Simulation summary

We ran DFT (PBE) on MgCdZn₄O₆ (No. 8) and found that its mean electron effective mass is 0.16 electron masses.

When PbSiCS (No. 160) is calculated with revPBE+D3(BJ)+SOC, the mean electron effective mass is 0.26 electron masses.

We ran r2SCAN meta-GGA on Sb4S3Te3 (P21/m) and found that its mean electron effective mass is 0.23 electron masses.

We ran PBE+D3 on CdMg₃Zn₂O₆ (No. 1) and found that its mean electron effective mass is 0.26 electron masses.

When a sheet of WMoSe3Te (C2/m) (2 layers) is calculated with rev-vdW-DF2, the mean electron effective mass is 0.53 electron masses.

When a 2D slab of In₆TeSSe₄ (No. 8) (2-layer stack) is calculated with PBE+D3(BJ), the mean electron effective mass is 0.16 electron masses.

When a 2D slab of Sb₆SSe₄Te₄ (No. 8) (2-layer stack) is calculated with r2SCAN+D3(BJ), the mean electron effective mass is 0.13 electron masses.

When KTaO₃ (No. 148) is calculated with DFT (PBE), the mean electron effective mass is 2.91 electron masses. In the lab, KTaO3 (perovskite, Pm-3m) shows an electron mass of 0.8 m_e (density-of-states, Seebeck coefficient).

We ran DFT (PBEsol) on KBiO₃ (No. 148) and found that its mean electron effective mass is 0.48 electron masses.

We ran PBE+D3(BJ) on a 2D slab of LuOBiS₂ (No. 129) (number of layers: 1) and found that its mean electron effective mass is 0.14 electron masses.

When ordered Sn₀.₅Ge₀.₅Se₀.₅Te₀.₅ (No. 6) is calculated with rev-vdW-DF2 (remark: doubtful: the gap is so narrow that the bands may be inverted), the mean electron effective mass is 0.22 electron masses.

When a 2D slab of LiO₄I (No. 88) (3-layer stack) is calculated with PBE+D3(BJ), the mean electron effective mass is 0.81 electron masses.

When ordered Hf₀.₅Zr₀.₅Br₄ (No. 3) is calculated with r2SCAN+D3(BJ) (remark: doubtful), the mean electron effective mass is 5.50 electron masses.

When a 2D slab of B₂CS is calculated with DFT-LDA, the mean electron effective mass is 0.46 electron masses.

We ran rev-vdW-DF2 on a sheet of CdI2-type GeI2 (P-3m1) (1 layer) and found that its mean electron effective mass is 0.23 electron masses.

When ordered Sc₀.₅Ga₀.₅N (No. 156) is calculated with r2SCAN+D3(BJ), the mean electron effective mass is 0.23 electron masses.